First-principles data

AlAs2Ga4P3 (Cm, no. 8), Al_As^{0} (next to 2 Al and 2 Ga), 30-site supercell
functional: HISS
remark: doubtful: the moment doesn't fit the electron count, so bands are partly filled on this k-mesh
theoretical widest gap near the Fermi level: 0.580 eV
theoretical gap between filled and empty levels: 0.000 eV
net spin moment of the cell: 1 μB
largest spin moment on one atom: 0.143 μB